crystal; space group; system; theory; remark; result
(131) YRhGe₂ surface; Cmcm; -; r2SCAN; on (131), nearest to Rh; r²SCAN barrier height E_b for dissociative chemisorption of gaseous H₂ 0.13 eV
Sr₁₆Ge₃As₂Te₇; P1; -; HSE06; -; calculated electronic band gap 1.58 eV
CeOs2; Fd-3m; -; r2SCAN; -; "elastic shear modulus 24 GPa; Young's modulus of elasticity 70 GPa"
Co₃RuPd₂; P3̄m1; -; r2SCAN; the magnetic order is undecided; total magnetic moment per atom 0.00 Bohr magnetons per atom
CaLuYO₄; Pnma; -; r2SCAN; -; "density ρ 6.45 g/cm³; energy relative to the most stable decomposition products 30 meV per atom; cohesive energy 6.78 eV atom⁻¹"
L21 ScCo₂Si; -; -; r2SCAN; -; "largest local moment 1.05 μ_B; magnetisation μ_0M 0.00 T; absolute value of the spin polarization at E_F 0.00 %; lowest energy among non-FM spin configurations, referenced to FM -11 meV per magnetic atom"
TiAl₂Ge; Pmma; -; r2SCAN; -; E_f -0.27 eV atom⁻¹
(111) HfO₂ surface; Pa3̄; -; r2SCAN; -; ionisation energy 7.56 eV
LiCa₂YS₄; Cmmm; -; r2SCAN; -; "density ρ 2.86 g/cm³; cohesive energy 4.99 eV atom⁻¹"
SnO(SO₄); P1̄; (101) slab; r2SCAN; -; ionisation energy 9.39 eV
CsGdRu₄Si₂As₂; P4/mmm; -; r2SCAN; -; "density ρ 7.20 g/cm³; energy relative to the most stable decomposition products 10 meV per atom; cohesive energy 5.24 eV atom⁻¹; total DOS at the Fermi energy 0.25 per eV per atom"
Cs₂RbGaO₃; C2/m; -; r2SCAN; -; E_f -1.70 eV atom⁻¹
TlInTaWO₆; Imma; -; r2SCAN; the magnetic order is undecided; "largest local moment 0.24 μ_B; magnetisation μ_0M 0.04 T; absolute value of the spin polarization at E_F 69 %; lowest energy among non-FM spin configurations, referenced to FM 2 meV per magnetic atom"
Ta₃₂Se₅S₈; C2/m; -; r²SCAN+rVV10; -; total magnetic moment per atom 0.00 Bohr magnetons per atom
K₃NaCu₄Se₄; P3̄m1; -; HSE06; -; calculated electronic band gap 1.34 eV
MoBTe₃; P3̄m1; -; r²SCAN+D4; -; E_f -0.13 eV atom⁻¹
Li₄MgO₃; R3̄m; -; r2SCAN; -; E_f -2.21 eV atom⁻¹
Ca4Cr3VO16; C222; -; r²SCAN+U; the magnetic order is undecided; total magnetic moment per atom 0.04 Bohr magnetons per atom
Ge₇SiO₁₆; Fmmm; -; r2SCAN; -; "elastic shear modulus 156 GPa; Young's modulus of elasticity 390 GPa"
(0001) NaSn₆Ge₂₄WTe₃₂ surface; R3m; -; r²SCAN+rVV10; -; specific surface energy 0.37 J m-2
RbLiO; Cmce; -; G0W0@r²SCAN; -; calculated G₀W₀ gap 5.05 eV
Ca₈Pd₇ThF₄₈; R3̄; -; HSE06; -; "density ρ 3.49 g/cm³; energy relative to the most stable decomposition products 12 meV per atom"
V9Hg2B16; P-3m1; -; r2SCAN; -; calculated electronic band gap 0.00 eV
Tb2Pd2Pb; P4/mbm; (201) surface; RPBE; -; "DFT (RPBE) adsorption energy for C* 3.21 eV; CH₃ adsorption energy using the revised PBE functional of Hammer, Hansen and Nørskov 0.69 eV; DFT-RPBE adsorption energy of atomic carbon minus that of CH₃ 2.52 eV"
Fe₇Ni₁₆B₆; F4̄3m; -; r2SCAN; -; incompressibility 220 GPa
Ni7Si2; P-31m; -; r2SCAN; -; incompressibility 237 GPa
(112) Ru₂AlGe₂ surface; I4/mmm; -; r2SCAN; -; work function φ 5.01 eV
ZnBe₃Te₄; P4̄3m; -; HSEsol; -; total magnetic moment per atom 0.00 Bohr magnetons per atom
Ta₃SbSe₆; P6₃22; -; r2SCAN; -; volume per atom 23.0 Å^3/atom
CdSnBr₄; C2/m; -; r²SCAN+rVV10; -; incompressibility 18 GPa
Li7AlNb2O10; P2/c; (11-1) surface; r2SCAN; -; specific surface energy 1.01 J m-2
Y₁₁GaW₁₂O₄₈; Cm; -; r²SCAN+U; -; volume per atom 13.0 Å^3/atom